{"formula": "ordered Hf0.5Zr0.5O2", "sg": "Pc, no. 7", "case": "-0.5% uniaxial strain along [100]", "xc": "r²SCAN", "strain-induced change in total energy [meV atom⁻¹]": 0.208, "longitudinal stress in uniaxial tension (+) or compression (−) [GPa]": -1.108}
{"formula": "Mg3CTe", "sg": "Pm-3m", "case": "-1.2% biaxial strain in the (001) plane", "xc": "SevenNet-l3i5 (machine-learned potential)", "strain-induced change in total energy [meV atom⁻¹]": 2.632, "⟨σ_∥⟩ (tension positive) [GPa]": -1.961}
{"formula": "Al2AgCo", "sg": "P4/mmm, no. 123", "case": "-1% biaxial strain in the (001) plane", "xc": "PET-OMat-S (machine-learned potential)", "strain-induced change in total energy [meV atom⁻¹]": 1.274, "⟨σ_∥⟩ (tension positive) [GPa]": -1.553}
{"formula": "InGa2AlSe6", "sg": "R3", "case": "+1.6% biaxial strain in the (0001) plane", "xc": "GGA-PBEsol", "strain-induced change in total energy [meV atom⁻¹]": 4.883, "⟨σ_∥⟩ (tension positive) [GPa]": 2.192}
{"formula": "Ag2AsO3F", "sg": "C2/c", "case": "-4.5% uniaxial strain along [100]", "xc": "SevenNet-0 (machine-learned potential)", "strain-induced change in total energy [meV atom⁻¹]": 2.265, "longitudinal stress in uniaxial tension (+) or compression (−) [GPa]": -0.970}
{"formula": "cubic BaZrO3", "sg": "Pm-3m", "case": "+0.8% uniaxial strain along [111]", "xc": "DFT-LDA", "strain-induced change in total energy [meV atom⁻¹]": 0.601, "longitudinal stress in uniaxial tension (+) or compression (−) [GPa]": 1.812}
{"formula": "Sn4PbSeTe4", "sg": "I4/mmm, no. 139", "case": "+2% biaxial strain in the (001) plane, other dimensions held", "xc": "MACE-MPA-0 (machine-learned potential)", "strain-induced change in total energy [meV atom⁻¹]": 7.997, "⟨σ_∥⟩ (tension positive) [GPa]": 1.893}
{"formula": "brownmillerite Sr2In2O5", "sg": "Ima2", "case": "-0.8% uniaxial strain along [100]", "xc": "GGA-PBEsol", "strain-induced change in total energy [meV atom⁻¹]": 0.369, "longitudinal stress in uniaxial tension (+) or compression (−) [GPa]": -0.820}
{"formula": "SnZnHgS4", "sg": "I-4, no. 82", "case": "-1.5% uniaxial strain along [110]", "xc": "PET-OMat-S (machine-learned potential)", "strain-induced change in total energy [meV atom⁻¹]": 0.700, "longitudinal stress in uniaxial tension (+) or compression (−) [GPa]": -0.587}
{"formula": "Li6SiWTe8", "sg": "P-42m, no. 111", "case": "+1.6% biaxial strain in the (001) plane", "xc": "AM05", "strain-induced change in total energy [meV atom⁻¹]": 0.905, "⟨σ_∥⟩ (tension positive) [GPa]": 0.251}
{"formula": "SrTiO3", "sg": "P63/mmc", "case": "+3.6% biaxial strain in the (0001) plane", "xc": "rigid-ion Morse (force field)", "strain-induced change in total energy [meV atom⁻¹]": 29.35, "⟨σ_∥⟩ (tension positive) [GPa]": 9.766}
{"formula": "ordered MgGa0.5Al1.5O4", "sg": "C2/m, no. 12", "case": "-0.8% biaxial strain in the (100) plane", "xc": "MACE-MPA-0 (machine-learned potential)", "strain-induced change in total energy [meV atom⁻¹]": 1.249, "⟨σ_∥⟩ (tension positive) [GPa]": -2.557}